BLYP gives a 2D sheet of gallium selenide (GaSe) an ionization potential of 5.4 eV.
HSE gives the (110) surface plane of GeSnTe2 (#123) (thickness t = 12.2 Å) an ionization potential of 4.3 eV.